According to MACE-MPA-0 (machine-learned potential), a neutral O interstitial in Mg3Zn5S4Se4 (Pm) (32-atom cell, from the pure elements) has a ΔEf of -0.94 eV. At the GGA-PBE level, face-centered cubic elemental rhodium shows a density of states within about 0.4 eV of the Fermi energy of 1.345 states/eV per atom. According to PBEsol+D3(BJ), a (110) slab of tetragonal Li2ClF (P4/mmm) (4.8-Å-thick slab) (remark: doubtful: the cells may differ in a second way, such as a distortion that only some of them made, so their differences needn't come from the stated change) has a surface energy γ of 0.25 J m-2. At the PBE0@PBE level, the (100) surface of BAlN2 (Pmn21) (7.1 Å film) shows a calculated E_gap of 4.83 eV. At the r2SCAN meta-GGA level, a (001) slab of monoclinic IrCoGeSi (P21) (14.1-Å-thick slab) shows a WF of 4.73 eV. According to PBE0@PBE, BaPb3S2O10 (Cm) has a calculated E_gap of 5.50 eV. According to GFN1-xTB (tight binding), monoclinic ZrWS4 (Pc) has a density of states within about 0.4 eV of the Fermi energy of 0.800 states/eV per atom. At the r2SCAN meta-GGA level, the neutral phosphorus vacancy in triclinic Ca2Be4As3P (P1) (50 atoms per supercell, pure elements as reference) shows a ΔEf of 4.31 eV. At the DFT-LDA level, Ga4AlP2As3 (R3m) shows a lowest zone-center optical phonon frequency (negative if imaginary) of 49.54 cm-1. According to r2SCAN meta-GGA, the (010) surface of BaN2 (C2/c) (4.4 Å film) has a WF of 1.53 eV. According to GGA-PBE, YCoO3 (R-3c) has a formation energy from the elements of -2.38 eV/atom. According to GGA-PBEsol, a 2D form of HfTaS2Te2 (remark: doubtful) has a density of states within about 0.4 eV of the Fermi energy of 0.451 states/eV per atom. According to GGA-PBE, a neutral Mg vacancy in YMgBiSb (P4/nmm) (32-atom cell, from the pure elements) has a ΔEf of -0.21 eV. According to PBE+D3(BJ), a sheet of ZrTiTe4 (P2/m) (1 layer) has an energy of cleavage of 0.61 J m-2. According to DFT-LDA, the neutral tellurium vacancy in hexagonal TaMo3S6Te2 (P-6m2) (supercell of 36 atoms) has a density of states within about 0.4 eV of the Fermi energy of 0.245 states/eV per atom. At the HSEsol level, Li2TaNbO6 (R3) (remark: doubtful: it includes the strain energy of another functional's geometry) shows a LiTaO3–LiNbO3 mixing energy (R3c endmembers as reference) of 1.798 meV per atom. According to GGA-PBE, substitutional bismuth on the silicon site in orthorhombic manganese silicon nitride (Pna21) (1 in every 8 substituted) has a lattice parameter a of 5.333 Å, a b-axis lattice constant of 6.473 Å, a unit-cell parameter c of 5.209 Å, a mean distance between the dopant and its 4 nearest neighbours of 2.252 Å and a ΔV/V (per-atom volumes) of 4.657 %. According to WC, substitutional tin on the gallium site in cubic Ga3AlN4 (P-43m) (with 16.7% tin) has a calculated largest Eg near the Fermi energy of 1.562 eV and a calculated energy separation between the highest filled and lowest empty states of 0.000 eV. In the lab, Al0.25Ga0.75N (alloy) shows an optical gap of 4.2 eV (film, nanostructure, 10 K, approximate absorption edge, waveguide layer in GaN quantum dot heterostructure, photoluminescence excitation). According to DFT-LDA, substitutional carbon on the nitrogen site in CuAu-ordered AlGaN2 (1 in every 16 substituted) (remark: doubtful) has a net spin magnetization integrated over the cell of 0.369 μ_B and a highest spin magnetic moment among all atomic sites of 0.085 μ_B. According to MACE-MPA-0 (machine-learned potential), monoclinic InGa3AsPSb2 (Cm) has a formation energy from the elements of -0.22 eV/atom. According to EAM (force field), tetragonal Ni4Fe3Pt (I4/mmm) has an arithmetic mean of the Voigt and Reuss shear moduli of 57.13 GPa, a modulus of elasticity (Hill average) of 154.4 GPa, a highest Gamma-point phonon wavenumber of the calculated cell of 304.3 cm-1, a NiFe–NiPt mixing energy (P4/mmm endmembers as reference) of -47.85 meV per atom, a Poisson's ratio from the Hill-averaged bulk and shear moduli of 0.352 and a polycrystalline longitudinal elastic wave velocity vl of 4.756 km s⁻¹. According to r2SCAN meta-GGA, a (001) slab of orthorhombic cobalt monoboride (Pnma) (5.8-Å-thick slab) (remark: doubtful: it includes the strain energy of another functional's geometry) has a surface energy γ of 3.31 J m-2. At the PBE+D3(BJ) level, a 2D form of rhombohedral CeLaTeI2 (R3m) (1 ML) shows a formation energy from the elements of -1.53 eV/atom. At the GGA-PBEsol level, tetragonal ScGe2NbO8 (I-4) shows a lattice parameter a of 4.793 Å and a unit-cell parameter c of 10.41 Å.